Simulation summary

According to PBEsol+U, barium uranium cobalt oxide (Ba2UCoO6) (space group No. 225) (remark: doubtful) has a density of electronic states g(E) within roughly 0.4 eV on either side of the Fermi level of 0.395 states/eV per atom and a spin polarization near the Fermi level of -89.47 %.
At the r2SCAN level, an intermetallic ZrRhZnIn(110) slab (space group No. 216) (6.9-Å-thick slab) shows a density of electronic states g(E) within roughly 0.2 eV on either side of the Fermi level of 0.675 states/eV per atom.
According to r2SCAN, an intermetallic ZnSn2Bi(11-20) slab (space group No. 160) (8.7-Å-thick slab) (remark: doubtful) has a density of electronic states g(E) within roughly 0.2 eV on either side of the Fermi level of 0.410 states/eV per atom.
At the PBEsol level, Pd_{Ir} in intermetallic IrRhZnGa (space group No. 216) (doped with 25% palladium) shows a density of electronic states g(E) within roughly 0.4 eV on either side of the Fermi level of 0.230 states/eV per atom.
At the r2SCAN+rVV10 level, a sheet of alpha-ZrNCl (space group Pmmn) (3 layers) shows an E_vac − E_CBM of 4.52 eV.
At the HSE06 level, an intermetallic Fe4Co4PtNi(010) slab (space group No. 38) (7.2-Å-thick slab) shows a magnetization M of 2.13 μ_B/atom.
According to r2SCAN, Ca substituting for Mg in BaMgPdZn (space group R3m) (1 in 8) has a density of electronic states g(E) within roughly 0.4 eV on either side of the Fermi level of 0.541 states/eV per atom.
At the r2SCAN+SOC level, an Au1 Br4 Cl2 Cu1 Rb2(100) slab (space group No. 139) (3.7-Å-thick slab) (remark: doubtful: it includes the strain energy of another functional's geometry) shows an E_surf of 0.18 J m⁻².